Calculated properties

Compound, Case, Functional, Remark, Result
"clean, unfunctionalized surface of amorphous HfO₂", "MoCl5 adsorbed on a full inhibitor layer of (dimethylamino)trimethylsilane (bound by SiMe3(NMe2) → SiC3H9* + C2H6N*; 0.8 per nm²), 1.19 nm² cell", transition-state theory on rev-vdW-DF2//r2SCAN+rVV10, not checked against measurements; one patch of a glass that a learned potential made; with estimated vibrations, Arrhenius activation energy of molecular desorption (400 °C) 2.54 eV; log10 of the rate constant of molecular desorption in s⁻¹ (250 °C) -7.7; log10 of the rate constant of molecular desorption in s⁻¹ (400 °C) -2.2; log10 of the rate constant of molecular desorption in s⁻¹ (550 °C) 1.2
Ru(0001) surface with a 1/4 ML p(2×2) oxygen adlayer in hcp hollow sites, "surface Ru atom (bonded to H and 9 Ru; 1.2 Å below the adsorbate-free surface's top heavy atom) beside the adsorbed product of the step ZnEt2 → ZnEt* + Et*, coverage 0.99 per nm²", r2SCAN on r2SCAN+rVV10 geometries, the product may have lower forms, "Bader charge of Ru (ground state) 0.05 e; Bader charge of Ru (with the core hole, counting its charge) -0.23 e"
Al(CH3)3 adsorbed on Mo(111), -, detailed balance with unit sticking on RPBE//rev-vdW-DF2, "the same calculation in rev-vdW-DF2 missed its lab check on binding energies; some starts fell apart, so it may be short-lived", log10 of the desorption rate constant in s⁻¹ (200 °C) -0.2; log10 of the desorption rate constant in s⁻¹ (300 °C) 3.1; log10 of the desorption rate constant in s⁻¹ (400 °C) 5.5
loss of F⁻ from TaH₂F₂ on gas-phase electron attachment to leave neutral TaH₂F, -, CCSD(T)//ωB97X-D3(BJ), not checked against measurements, thermochemical threshold energy at 0 K 3.33 eV